DFT results

Crystal, System, Functional, Remark, "log10 of the net rate per site in s⁻¹ at 150 °C, ignoring competing reactions", "log10 of the net rate per site in s⁻¹ at 250 °C, ignoring competing reactions", "log10 of the net rate per site in s⁻¹ at 350 °C, ignoring competing reactions", "log10 of the net rate per site in s⁻¹ at 450 °C, ignoring competing reactions"
amorphous Si3N4 with surface densities of 4.3 NH2 and 4.3 NH per nm², "reaction ZrCl4 → ZrCl3* + Cl*, 1.16 nm² supercell, gas pressure 10 Pa", transition-state theory on r2SCAN+rVV10, "this method missed its lab check on sticking probabilities; its edge-sharing tetrahedra may be unusually reactive; one patch of a glass that a learned potential made; other bonds change too; the product can fall back, so it assumes a further step that takes 1 s; the slab has a lower form; with estimated vibrations", -3.1, -0.9, -0.8, -1.0